DFT results

| formula | space group | functional | ρ_calc [g/cm3] | energy above the lowest-energy combination of other phases [meV atom⁻¹] | cohesive energy [eV per atom] | density of states at the Fermi level [per eV per atom] |
|---|---|---|---|---|---|---|
| intermetallic Ca₇Pd₂Au₂ | Imm2 | r2SCAN | 4.83 | 19 | 3.31 | 0.45 |